Calculated properties

With PBE+D3(BJ), we obtain for TiReS3Te (P3m1, no. 156) an electronic DOS in a window of about ±0.2 eV centered on the Fermi energy of 0.832 states/eV per atom.
Calculations on InGa3N3As (Cm, no. 8) with LDA yield an electronic DOS in a window of about ±0.2 eV centered on the Fermi energy of 0.075 states/eV per atom, a G_Hill of 59.12 GPa, a polycrystalline Young's modulus (Hill) of 154.1 GPa, a Poisson's ratio (Voigt–Reuss–Hill average) of 0.303, a calculated Vickers hardness (empirical relation) of 8.927 GPa and a polycrystalline longitudinal sound velocity of 5.784 km s⁻¹.
Calculations on ZrS2 (Fm-3m, no. 225) with TPSS (remark: doubtful) yield an electronic DOS in a window of about ±0.2 eV centered on the Fermi energy of 0.108 states/eV per atom.
With PBEsol+D3(BJ), we obtain for ordered Sb2SeS0.5Te1.5 (Cm, no. 8) (under biaxial strain of +1.5% in the (010) plane) (remark: doubtful: the average over energy may be far from the value at the Fermi level itself, and can even change the other way) an electronic DOS in a window of about ±0.2 eV centered on the Fermi energy of 0.164 states/eV per atom.
Calculations on Sb2S2Te (I4/mmm) with PBE (remark: doubtful) yield an electronic DOS in a window of about ±0.2 eV centered on the Fermi energy of 0.143 states/eV per atom.
With PBEsol, we obtain for CoFe2 (Fmmm) an electronic DOS in a window of about ±0.2 eV centered on the Fermi energy of 0.695 states/eV per atom, a mean Fermi velocity ⟨v_F⟩ of 3.790 10⁵ m/s, a spin polarization near E_F of -42.08 % and a largest on-site spin moment of 2.522 μB.
With revTPSS, we obtain for AgHg (P213) an electronic DOS in a window of about ±0.2 eV centered on the Fermi energy of 0.273 states/eV per atom.
Calculations on NaGa4 (I4/mmm, no. 139) (-3.6% biaxial (001) strain at constant perpendicular cell length) with PBE+D3(BJ) yield an electronic DOS in a window of about ±0.2 eV centered on the Fermi energy of 0.183 states/eV per atom, a total energy per atom referenced to zero strain of 20.44 meV atom⁻¹ and a mean in-plane stress (negative in compression) of -4.851 GPa.
With LAK, we obtain for Ta (Im-3m, no. 229) an electronic DOS in a window of about ±0.2 eV centered on the Fermi energy of 1.251 states/eV per atom and a mean Fermi velocity ⟨v_F⟩ of 5.823 10⁵ m/s.
With PBEsol, we obtain for ZrTa4C5 (C2/m) (+1.6% biaxial strain in the (001) plane) an electronic DOS in a window of about ±0.2 eV centered on the Fermi energy of 0.294 states/eV per atom, a total energy per atom referenced to zero strain of 12.42 meV atom⁻¹ and a mean in-plane stress (negative in compression) of 10.67 GPa.
Calculations on PtSi (P63mc, no. 186) with revPBE yield an electronic DOS in a window of about ±0.2 eV centered on the Fermi energy of 0.325 states/eV per atom and a mean Fermi velocity ⟨v_F⟩ of 9.312 10⁵ m/s.
Calculations on TiNbSiGe (Pmm2, no. 25) (under biaxial strain of +2% in the (001) plane) with r2SCAN+rVV10 yield an electronic DOS in a window of about ±0.2 eV centered on the Fermi energy of 0.511 states/eV per atom.
With AM05, we obtain for CaIn2Si2 (P4mm, no. 99) (remark: doubtful) an electronic DOS in a window of about ±0.2 eV centered on the Fermi energy of 0.164 states/eV per atom.
Calculations on HoOs2Sn2 (I4/mmm, no. 139) with PBE+U yield an electronic DOS in a window of about ±0.2 eV centered on the Fermi energy of 0.771 states/eV per atom, a spin polarization near E_F of -2.36 % and a largest on-site spin moment of 3.991 μB.
Calculations on CsScBr2Cl (P4/mmm) (+1.5% biaxial strain in the (110) plane) with PBE yield an electronic DOS in a window of about ±0.2 eV centered on the Fermi energy of 0.555 states/eV per atom.
With SCAN, we obtain for Ru9Pt (P-6m2, no. 187) (under 3 GPa pressure) an electronic DOS in a window of about ±0.2 eV centered on the Fermi energy of 0.805 states/eV per atom.
With PBEsol+D3, we obtain for Ga4SbN3 (P-43m, no. 215) an electronic DOS in a window of about ±0.2 eV centered on the Fermi energy of 0.251 states/eV per atom.
With r²SCAN, we obtain for HfW2MoN4 (P-3m1, no. 164) (under biaxial strain of +2.4% in the (11-20) plane) an electronic DOS in a window of about ±0.2 eV centered on the Fermi energy of 0.362 states/eV per atom, a total energy per atom referenced to zero strain of 26.05 meV atom⁻¹ and a mean in-plane stress (negative in compression) of 16.36 GPa.
With optB88-vdW, we obtain for Ag2AuSn (F-43m, no. 216) an electronic DOS in a window of about ±0.2 eV centered on the Fermi energy of 0.228 states/eV per atom and a mean Fermi velocity ⟨v_F⟩ of 10.44 10⁵ m/s.
Calculations on MoReSe4 (P-6m2, no. 187) (under 2 GPa pressure) with PBE+D3(BJ) yield an electronic DOS in a window of about ±0.2 eV centered on the Fermi energy of 0.511 states/eV per atom.
With PBE, we obtain for PtNiGeSi (Pmn21, no. 31) an electronic DOS in a window of about ±0.2 eV centered on the Fermi energy of 0.260 states/eV per atom.
Calculations on C15 ScAl2 (under 9 GPa pressure) with r²SCAN yield an electronic DOS in a window of about ±0.2 eV centered on the Fermi energy of 0.535 states/eV per atom.
Calculations on GeSi2C3 (Imm2, no. 44) with rSCAN yield an electronic DOS in a window of about ±0.2 eV centered on the Fermi energy of 0.229 states/eV per atom.
Calculations on B4N3Sb (P3m1, no. 156) with PBEsol yield an electronic DOS in a window of about ±0.2 eV centered on the Fermi energy of 0.117 states/eV per atom.
With MS2, we obtain for Ti2RuAl (P4/mmm, no. 123) an electronic DOS in a window of about ±0.2 eV centered on the Fermi energy of 0.902 states/eV per atom and a mean Fermi velocity ⟨v_F⟩ of 2.318 10⁵ m/s.
With PBE, we obtain for SrZn2Sb2 (P-3m1, no. 164) (under 2 GPa pressure) an electronic DOS in a window of about ±0.2 eV centered on the Fermi energy of 0.041 states/eV per atom.
With PBEsol, we obtain for HfNiSi2 (Pmn21, no. 31) (under biaxial strain of +1.5% in the (001) plane) an electronic DOS in a window of about ±0.2 eV centered on the Fermi energy of 0.296 states/eV per atom, a total energy per atom referenced to zero strain of 5.863 meV atom⁻¹ and a mean in-plane stress (negative in compression) of 4.478 GPa.
With SCAN, we obtain for RuNbS4 (P-6m2, no. 187) an electronic DOS in a window of about ±0.2 eV centered on the Fermi energy of 0.753 states/eV per atom.
Calculations on InBi (P4/nmm) with LDA yield an electronic DOS in a window of about ±0.2 eV centered on the Fermi energy of 0.258 states/eV per atom and a mean Fermi velocity ⟨v_F⟩ of 6.832 10⁵ m/s.
Calculations on La2CoSnO6 (Fm-3m, no. 225) with LDA yield an electronic DOS in a window of about ±0.2 eV centered on the Fermi energy of 0.196 states/eV per atom, a spin polarization near E_F of -1.79 % and a largest on-site spin moment of 0.105 μB.
Calculations on SnGe (P63mc) (-2.4% uniaxial strain along [0001]) with r²SCAN yield an electronic DOS in a window of about ±0.2 eV centered on the Fermi energy of 0.024 states/eV per atom, a total energy per atom referenced to zero strain of 6.182 meV atom⁻¹ and a σ_uniaxial (tensile > 0) of -2.868 GPa.
Calculations on Au3AgSn4 (R3) (-0.5% biaxial strain in the (0001) plane) with PBE yield an electronic DOS in a window of about ±0.2 eV centered on the Fermi energy of 0.454 states/eV per atom, a total energy per atom referenced to zero strain of 0.312 meV atom⁻¹ and a mean in-plane stress (negative in compression) of -0.317 GPa.